Relaxed structures from a DFT study of these cases:
- Ir in place of one Si atom in the top plane of the Si/Ti-terminated TiSi(210) surface; axes b < c < a
- Ir in place of one Si atom 0.7 Å below the Si/Ti-terminated TiSi(210) surface; axes b < c < a
- Ir in place of one Si atom 3.4 Å below the Si/Ti-terminated TiSi(210) surface; axes b < c < a
- Ir in place of one Si atom 5.0 Å below the Si/Ti-terminated TiSi(210) surface; axes b < c < a

They can include metastable forms, forms that only their symmetry keeps from distorting, and reference structures, such as a clean host or a free molecule. Many lattices were held, and may come from another functional. Learned potentials proposed many of the starting structures, and made any amorphous part.

A slab (1 Ir, 39 Si and 40 Ti atoms), relaxed in rev-vdW-DF2 with the first 24 atoms held:
80
Lattice="10.9641 0 0 -4.5495 8.8918 0 0 0 24" pbc="T T F"
Si 2.249 3.132 5.5
Si 7.063 4.437 5.5
Si -0.026 7.578 5.5
Si 4.788 8.883 5.5
Ti 0.701 1.08 5.642
Ti 4.493 4.382 5.642
Ti -1.574 5.526 5.642
Ti 2.218 8.828 5.642
Ti 3.853 1.25 6.136
Ti 8.75 2.393 6.136
Ti 1.578 5.696 6.136
Ti 6.475 6.839 6.136
Si 6.18 2.338 6.278
Si 0.03 3.644 6.278
Si 3.905 6.785 6.278
Si -2.245 8.089 6.278
Si -0.157 1.901 7.926
Si 4.657 3.206 7.926
Si -2.432 6.347 7.926
Si 2.382 7.652 7.926
Ti 2.087 3.151 8.068
Ti 6.984 4.295 8.068
Ti -0.188 7.597 8.068
Ti 4.709 8.741 8.068
Ti 1.441 0.029 8.573
Ti 6.35 1.152 8.58
Ti -0.832 4.476 8.573
Ti 4.075 5.597 8.574
Si 3.769 1.112 8.692
Si 8.591 2.406 8.699
Si 1.497 5.559 8.698
Si 6.316 6.852 8.698
Si 8.406 0.681 10.368
Si 2.266 1.974 10.366
Si 6.137 5.123 10.365
Si -0.005 6.422 10.368
Ti -0.312 1.918 10.494
Ti 4.587 3.065 10.49
Ti -2.584 6.366 10.49
Ti 2.314 7.517 10.497
Ti 7.748 3.241 10.975
Ti 1.688 4.383 10.974
Ti 5.47 7.688 10.974
Ti -0.589 8.832 10.963
Si -0.882 4.322 11.136
Si 3.925 5.637 11.144
Si -3.164 8.766 11.136
Si 6.193 1.197 11.167
Si -0.134 0.769 12.759
Si 3.766 3.868 12.762
Si -2.402 5.221 12.753
Si 1.48 8.325 12.776
Ti 8.243 0.725 12.957
Ti 2.207 1.808 12.953
Ti 5.973 5.172 12.966
Ti -0.067 6.25 12.95
Ti -0.727 3.154 13.436
Ti 3.067 6.435 13.436
Ti -3.022 7.596 13.433
Si 7.643 3.173 13.531
Si 1.553 4.336 13.541
Si 5.353 7.604 13.543
Si -0.745 8.761 13.509
Ti 5.337 1.984 13.552
Ti -0.183 0.636 15.267
Ti 3.643 3.935 15.261
Ti -2.44 5.096 15.263
Ti 1.297 8.437 15.296
Si 6.22 4.007 15.422
Si -0.951 7.167 15.426
Si 3.914 8.383 15.43
Si 1.336 2.725 15.457
Ti 3.069 0.855 15.679
Ti 7.831 1.935 15.676
Ti 0.689 5.268 15.686
Ti 5.605 6.397 15.709
Si -0.92 3.172 16.102
Si 2.975 6.298 16.117
Si -3.173 7.649 16.108
Ir 5.29 1.844 16.19

A slab (1 Ir, 39 Si and 40 Ti atoms), relaxed in rev-vdW-DF2 with the first 24 atoms held:
80
Lattice="10.9641 0 0 -4.5495 8.8918 0 0 0 24" pbc="T T F"
Si 2.249 3.132 5.5
Si 7.063 4.437 5.5
Si -0.026 7.578 5.5
Si 4.788 8.883 5.5
Ti 0.701 1.08 5.642
Ti 4.493 4.382 5.642
Ti -1.574 5.526 5.642
Ti 2.218 8.828 5.642
Ti 3.853 1.25 6.136
Ti 8.75 2.393 6.136
Ti 1.578 5.696 6.136
Ti 6.475 6.839 6.136
Si 6.18 2.338 6.278
Si 0.03 3.644 6.278
Si 3.905 6.785 6.278
Si -2.245 8.089 6.278
Si -0.157 1.901 7.926
Si 4.657 3.206 7.926
Si -2.432 6.347 7.926
Si 2.382 7.652 7.926
Ti 2.087 3.151 8.068
Ti 6.984 4.295 8.068
Ti -0.188 7.597 8.068
Ti 4.709 8.741 8.068
Ti 1.444 0.029 8.576
Ti 6.351 1.151 8.571
Ti -0.834 4.473 8.576
Ti 4.073 5.597 8.573
Si 3.77 1.113 8.695
Si 8.59 2.407 8.699
Si 1.496 5.555 8.698
Si 6.318 6.854 8.7
Si 8.411 0.679 10.367
Si 2.263 1.976 10.364
Si 6.133 5.124 10.366
Si -0.01 6.424 10.358
Ti -0.316 1.927 10.494
Ti 4.583 3.068 10.494
Ti -2.586 6.367 10.502
Ti 2.314 7.512 10.49
Ti 7.747 3.246 10.979
Ti 1.678 4.381 10.981
Ti 5.471 7.683 10.978
Ti -0.59 8.831 10.972
Si 6.198 1.199 11.139
Si 3.919 5.639 11.142
Si -3.164 8.77 11.137
Si -0.889 4.33 11.152
Si -0.152 0.762 12.756
Si 3.729 3.883 12.756
Si -2.42 5.212 12.781
Si 1.491 8.339 12.76
Ti -0.075 6.282 12.95
Ti 8.242 0.72 12.961
Ti 2.168 1.829 12.959
Ti 5.955 5.159 12.957
Ti 5.335 2.017 13.428
Ti -0.742 3.142 13.437
Ti 3.065 6.44 13.44
Ti -3.054 7.618 13.422
Si 7.635 3.147 13.545
Si 5.347 7.597 13.548
Si -0.739 8.82 13.516
Si 1.522 4.36 13.577
Ti -0.181 0.621 15.276
Ti 3.619 3.907 15.266
Ti -2.483 5.092 15.332
Ir -0.947 7.127 15.31
Ti 1.298 8.334 15.293
Si 1.333 2.708 15.445
Si 6.191 3.915 15.437
Si 3.913 8.354 15.431
Ti 2.939 0.756 15.703
Ti 7.887 1.9 15.688
Ti 0.636 5.314 15.74
Ti 5.591 6.346 15.694
Si 5.243 1.84 16.097
Si -0.906 3.148 16.119
Si 2.996 6.269 16.113
Si -3.208 7.593 16.138

A slab (1 Ir, 39 Si and 40 Ti atoms), relaxed in rev-vdW-DF2 with the first 24 atoms held:
80
Lattice="10.9641 0 0 -4.5495 8.8918 0 0 0 24" pbc="T T F"
Si 2.249 3.132 5.5
Si 7.063 4.437 5.5
Si -0.026 7.578 5.5
Si 4.788 8.883 5.5
Ti 0.701 1.08 5.642
Ti 4.493 4.382 5.642
Ti -1.574 5.526 5.642
Ti 2.218 8.828 5.642
Ti 3.853 1.25 6.136
Ti 8.75 2.393 6.136
Ti 1.578 5.696 6.136
Ti 6.475 6.839 6.136
Si 6.18 2.338 6.278
Si 0.03 3.644 6.278
Si 3.905 6.785 6.278
Si -2.245 8.089 6.278
Si -0.157 1.901 7.926
Si 4.657 3.206 7.926
Si -2.432 6.347 7.926
Si 2.382 7.652 7.926
Ti 2.087 3.151 8.068
Ti 6.984 4.295 8.068
Ti -0.188 7.597 8.068
Ti 4.709 8.741 8.068
Ti 1.436 0.025 8.576
Ti 6.348 1.147 8.575
Ti -0.83 4.482 8.579
Ti 4.075 5.593 8.577
Si 3.768 1.112 8.698
Si 8.589 2.406 8.693
Si 1.498 5.558 8.697
Si 6.311 6.848 8.702
Si 8.409 0.673 10.368
Si 2.261 1.98 10.37
Si 6.148 5.128 10.392
Si 0.007 6.427 10.366
Ti -0.315 1.92 10.498
Ti 4.588 3.067 10.498
Ti -2.562 6.376 10.471
Ti 2.321 7.509 10.491
Ti 7.75 3.204 10.973
Ti 1.678 4.39 10.979
Ti 5.459 7.683 10.974
Ti -0.589 8.834 10.981
Si 6.191 1.19 11.149
Si -3.166 8.771 11.14
Si -0.888 4.328 11.161
Si 3.924 5.636 11.151
Si -0.154 0.753 12.752
Si 3.725 3.864 12.763
Ir -2.466 5.228 12.784
Si 1.478 8.327 12.767
Ti 8.245 0.705 12.963
Ti 2.178 1.809 12.969
Ti 5.931 5.145 13.009
Ti -0.078 6.258 12.966
Ti -3.009 7.585 13.439
Ti 5.336 2 13.464
Ti -0.726 3.111 13.464
Ti 3.055 6.445 13.459
Si 7.625 3.12 13.564
Si 1.534 4.339 13.556
Si 5.353 7.595 13.562
Si -0.726 8.793 13.556
Ti -0.195 0.639 15.272
Ti 3.615 3.921 15.282
Ti -2.45 5.08 15.277
Ti 1.344 8.369 15.285
Si 1.337 2.722 15.465
Si 6.191 3.907 15.49
Si -0.929 7.192 15.492
Si 3.924 8.366 15.462
Ti 2.962 0.826 15.713
Ti 7.892 1.903 15.714
Ti 0.698 5.271 15.716
Ti 5.593 6.353 15.72
Si 5.25 1.834 16.137
Si -0.899 3.175 16.133
Si 2.983 6.285 16.133
Si -3.193 7.633 16.119

A slab (1 Ir, 39 Si and 40 Ti atoms), relaxed in rev-vdW-DF2 with the first 24 atoms held:
80
Lattice="10.9641 0 0 -4.5495 8.8918 0 0 0 24" pbc="T T F"
Si 2.249 3.132 5.5
Si 7.063 4.437 5.5
Si -0.026 7.578 5.5
Si 4.788 8.883 5.5
Ti 0.701 1.08 5.642
Ti 4.493 4.382 5.642
Ti -1.574 5.526 5.642
Ti 2.218 8.828 5.642
Ti 3.853 1.25 6.136
Ti 8.75 2.393 6.136
Ti 1.578 5.696 6.136
Ti 6.475 6.839 6.136
Si 6.18 2.338 6.278
Si 0.03 3.644 6.278
Si 3.905 6.785 6.278
Si -2.245 8.089 6.278
Si -0.157 1.901 7.926
Si 4.657 3.206 7.926
Si -2.432 6.347 7.926
Si 2.382 7.652 7.926
Ti 2.087 3.151 8.068
Ti 6.984 4.295 8.068
Ti -0.188 7.597 8.068
Ti 4.709 8.741 8.068
Ti 1.453 0.039 8.578
Ti 6.35 1.155 8.585
Ti -0.835 4.476 8.576
Ti 4.07 5.597 8.609
Si 3.776 1.114 8.701
Si 8.59 2.412 8.701
Si 1.49 5.555 8.699
Si 6.33 6.855 8.679
Si 8.408 0.685 10.374
Si 2.271 1.984 10.382
Si 6.152 5.122 10.371
Si -0.013 6.421 10.377
Ti -0.309 1.923 10.501
Ti 4.594 3.066 10.514
Ti -2.582 6.376 10.496
Ti 2.337 7.486 10.516
Ti 5.522 7.719 10.933
Ti 7.753 3.231 10.99
Ti 1.704 4.4 11
Ti -0.584 8.842 10.981
Si 6.203 1.198 11.17
Si -0.884 4.321 11.154
Si -3.137 8.781 11.153
Ir 3.976 5.712 11.252
Si -0.15 0.751 12.772
Si 3.741 3.863 12.803
Si -2.414 5.206 12.769
Si 1.465 8.324 12.78
Ti 8.236 0.717 12.981
Ti 2.179 1.81 12.981
Ti 5.983 5.129 13.018
Ti -0.09 6.247 12.981
Ti 5.338 1.985 13.468
Ti -0.746 3.133 13.464
Ti 3.009 6.411 13.529
Ti -3.032 7.593 13.453
Si 5.322 7.583 13.526
Si 7.632 3.143 13.567
Si 1.514 4.314 13.583
Si -0.745 8.782 13.555
Ti -0.21 0.627 15.283
Ti 3.589 3.917 15.322
Ti -2.487 5.079 15.284
Ti 1.318 8.36 15.3
Si 1.304 2.719 15.478
Si 6.187 3.91 15.492
Si -0.97 7.17 15.462
Si 3.908 8.356 15.46
Ti 2.945 0.822 15.704
Ti 7.874 1.899 15.716
Ti 0.67 5.273 15.718
Ti 5.593 6.353 15.691
Si 5.245 1.825 16.139
Si -0.939 3.183 16.132
Si -3.211 7.629 16.12
Si 2.967 6.281 16.187
